{"compound": "wurtzite GaN", "space_group": "P63mc", "system": "Sc on Ga's site next to a vacancy of N, charge -1, spin 1, about Cs symmetry, nucleus: Ga with 4 N at 1.94 to 1.95 Å, 5.08 Å from the atom with the most spin", "method": "HSE06", "remark": "the ground state is unsure; the isotropic part lacks core polarization", "⁶⁹Ga A-tensor eigenvalue of least magnitude [MHz]": 36.2, "⁶⁹Ga principal hyperfine coupling constant (second largest in magnitude) [MHz]": 36.3, "largest-magnitude principal value of the ⁶⁹Ga hyperfine tensor [MHz]": 43.6}
{"compound": "β-Ga2O3", "system": "gallium-site magnesium next to gallium-site aluminum, charge 0, spin 1/2, on the Ga site with 6 O at a mean 2.00 Å and the Ga site with 6 O at a mean 2.00 Å, about C1 symmetry, nucleus: Ga with 4 O at 1.81 to 1.93 Å, 1.93 Å from the atom with the most spin", "method": "HSE06", "remark": "the isotropic part lacks core polarization", "⁶⁹Ga A-tensor eigenvalue of least magnitude [MHz]": -68.7, "⁶⁹Ga principal hyperfine coupling constant (second largest in magnitude) [MHz]": -73.3, "largest-magnitude principal value of the ⁶⁹Ga hyperfine tensor [MHz]": -76.7}